DFT results

HSE06 with spin-orbit coupling gives niobium germanide (Nb2Ge) (space group I4/mcm, no. 140) a HSE06 separation of the Weyl nodes closest to the Fermi level of 0.00 Å⁻¹ and a common logarithm of the number of conduction electrons per cubic centimetre at 300 K at the HSE06 level of 21.13.
DFT (r2SCAN) gives potassium sodium niobium oxide (KNaNb2O6) (space group Pm, no. 6) a volume of 13 Å³/atom.
DFT (r2SCAN) gives a (001) slab of cesium magnesium tin phosphide (Cs2Mg3SnP4) (space group Ibam, no. 72) (remark: may be polar) a surface energy of 0.8 J/m2.
r2SCAN+DMFT at 600 K with no U on the anions predicts that nickel vanadium oxide (NiV2O6) (space group P-1, no. 2) has a photon energy at which an insulator's DMFT absorption coefficient reaches 5 μm⁻¹ of 2.6 eV, a DMFT-calculated solar absorptivity of the insulator at a film thickness of 200 nm of 17 %, an optical absorption coefficient α at λ = 633 nm (DMFT) of 0.0 per μm, a reflectivity at 633 nm (DMFT) of 20 % and an E_g (paramagnetic, DMFT optics) of 2.3 eV.